With r2SCAN meta-GGA, we obtain for ZrIrRhNi in Pmmm a calculated density of 12.67 g/cc, a mean NN distance of 2.719 Å, an a-axis lattice constant of 3.780 Å, a length of lattice vector b of 3.910 Å, a c-axis length of 3.947 Å and a ⟨d$_{NN}$⟩ (Zr site, 12-fold coordination) of 2.743 Å.

With BEEF-vdW, we obtain for Cs$_{2}$CdSnBr$_{6}$ in Fm-3m a cell volume per atom of 39.4 Å³/atom.

With r²SCAN+SOC, we obtain for SrLa$_{2}$InN in P4/mmm a computed bandgap of 0.00 eV.

With DFT (PBEsol), we obtain for NbRhGe in F-43m (+0.5% uniaxial strain along [110]) a minimum optical phonon frequency ω$_{min}$ at the Γ point (imaginary modes negative) of 201.4 1/cm.

With PET-OMat-S (machine-learned potential), we obtain for TiV$_{2}$Sb in Ama2 (remark: without LO-TO splitting) a top zone-centre optical mode of 287 1/cm.

With r2SCAN meta-GGA, we obtain for SrAg$_{2}$GaIn in Imm2 an enthalpy of formation of -0.34 eV per atom.

With HSE06 hybrid DFT, we obtain for Heusler YPd$_{2}$Sn (at 2.5 GPa) a mean density of states in a window of roughly ±0.2 eV centred on E$_{F}$ of 0.399 states/eV per atom and an average Fermi velocity of 6.385 10⁵ m/s.

With DFT (PBEsol), we obtain for Na2InScS4 in P-3m1 a harmonic average of the effective mass of holes over crystal directions of 0.559 m₀, a G$_{H}$ of 28.15 GPa, a Young's modulus E in the Hill approximation of 71.82 GPa, a C11 of 111.5 GPa and a C12 of 34.87 GPa.

Calculations on Y$_{2}$GeCl$_{2}$ in C2/m with DFT-LDA yield a cell volume per atom of 24.1 Å³/atom.

Calculations on CuAsO$_{4}$ in I-4 with r2SCAN meta-GGA (remark: doubtful: two programs disagree under PBEsol) yield an enthalpy of formation of -0.91 eV per atom.

With RPA@r²SCAN, we obtain for NaLiSO$_{4}$ in I-4 an enthalpy of formation of -2.02 eV per atom.

Calculations on GaIn3As4 in P2/m (at 3 GPa) with HSEsol yield a cell volume per atom of 20.8 Å³/atom.

Calculations on Sc$_{2}$TeSe in P-6m2 with PET-OMat-S (machine-learned potential) yield a Θ$_{D}$ (elastic) of 295.7 K.

Calculations on CdI2-type SiS$_{2}$ in P-3m1 (+2.25% uniaxial strain along [11-20], other dimensions held) with rev-vdW-DF2 yield a strain energy per atom of 5.340 meV/atom and a uniaxial stress (tension positive) of 4.027 GPa.

With DFT-LDA, we obtain for Fe3Si in Fm-3m (-0.8% uniaxial strain along [001]) a net spin moment of 0.98 μ_B/atom. Experimentally, unstrained Fe3Si (DO3, Fm-3m) has a saturation moment per atom of 1.2 μB (extrapolated to 0 K).

With DFT (PBEsol), we obtain for Sr$_{4}$SeS$_{3}$ in Cmmm a cell volume per atom of 27.5 Å³/atom.